GGA-PBEsol predicts that a (100) slab of tetragonal KBH4 (potassium borohydride) (P4_2/nmc, no. 137) (film thickness 7.0 Å) has an electron affinity of 1.1 eV.

HSEsol gives a (001) slab of orthorhombic KLiO (Cmce, no. 64) (film thickness 6.4 Å) an electron affinity of 1.5 eV.